compound	space group	system	theory	greatest distance moved by any host atom [Å]
B2NP	Cm, No. 8	neutral native N interstitial (N(i)), supercell of 36 atoms	DFT-PBEsol	0.476
Zr3NbN4	Cmmm	neutral O interstitial, 32-atom cell	DFT-PBEsol	0.321
B2AlAsSb2	P3m1, No. 156	neutral native As interstitial (As(i)), supercell of 24 atoms	DFT-PBEsol	1.553
In2GaAlO6	P-6m2	neutral Li interstitial, 30-atom cell	DFT-PBE	0.148
BaPbTi2O6	I4mm, No. 107	neutral O vacancy defect (VO) (next to 1 Ti), supercell of 30 atoms	DFT-PBEsol	0.555
zinc-blende beryllium selenide	-	neutral H in an interstitial position (H(i)), supercell of 54 atoms	DFT-PBEsol	0.515
NbPS	Immm, No. 71	neutral Li in an interstitial position (Li(i)), supercell of 30 atoms	DFT-r2SCAN	0.210
InGa3Sb4	P-43m, No. 215	neutral native In interstitial (In(i)), supercell of 32 atoms	DFT-r2SCAN	2.652
C15 MgCu2	-	neutral O in an interstitial position (O(i)), supercell of 24 atoms	DFT-r2SCAN	0.205
fcc copper	-	neutral N in an interstitial position (N(i)), supercell of 27 atoms	DFT-PBEsol	0.110
Au	Fm-3m	neutral N interstitial, 27-atom cell	DFT-PBEsol	0.143
HfGeZr2S8	P-42m, No. 111	neutral S vacancy defect (VS) (4-fold site), supercell of 24 atoms	DFT-PBE	0.487
HfZrH4	C2/m, No. 12	neutral N in an interstitial position (N(i)), supercell of 24 atoms	DFT-PBE	0.189
chalcopyrite magnesium silicon nitride	-	neutral N vacancy defect (VN), supercell of 32 atoms	DFT-PBEsol	0.135
Ti2CSn MAX phase	-	neutral native C interstitial (C(i)), 32-atom supercell, +1.6% in-plane biaxial strain, (0001)-oriented in the ordered crystal's frame	DFT-PBEsol	0.650
NbMoN2	P3m1	neutral O interstitial, 32-atom cell	DFT-PBE	0.650